DFT results

| Compound | Case | Method | Remark | ΔBE (W 4f, same atom, with defect minus without) [eV] |
|---|---|---|---|---|
| amorphous Al2O3 between W(110) electrodes with 6.2 more O per nm² | W atom (bonded to 1 O at 2.06 Å and 10 W at 2.69 to 3.25 Å; bonded to the added O; 4.4 Å into the electrode from the electrode's other outer plane) at interstitial O (3.3 Å into the electrode from the electrode's outer plane) in a stack | LAK ΔSCF on r2SCAN geometries | atoms' shifts narrowly missed their lab check; one small model of the interface; the stack has a lower, rebuilt form | 0.24 |